At the PBEsol level, perovskite SrZrO3 with 1 Zr vacancy and 2 O vacancies in 8 formula units (lowest arrangement found, stress-free, space group P1, pseudocubic axes a ≤ b ≤ c) (remark: not checked against measurements; the perovskite cell is partly reconstructed; an anion lies between two sites, so this means little; includes local shifts around the defects) shows a mean polar displacement of Zr along a of 0.050 Å, a mean polar displacement of Zr along b of 0.310 Å, a mean polar displacement of Zr along c of 0.079 Å and an ionic polarization from formal charges of 52.9 μC/cm².